Simulation summary

hydroxylated m-HfO2(-111) with terminal and bridging OH coverages of 2.3 and 2.3 nm⁻², surface Hf atom (bonded to 6 O, and to S of the adsorbate; 1.8 Å below the adsorbate-free surface's top heavy atom) beside intact adsorbed EtSH, surface coverage 0.76 nm⁻² / r²SCAN on r²SCAN+rVV10 geometries / initial-state Bader charge of Hf (no core hole): 2.62 e / Bader charge on Hf in the core-hole state, including the charge of the hole: 2.73 e